Computed values

Calculations on CoGe (P2_13, no. 198) (constrained to the CoSi lattice) with PBE yield an average nearest-neighbor distance ⟨dNN⟩ of 2.325 Å and an avg. NN distance at the Ge site (13 neighbors) of 2.551 Å.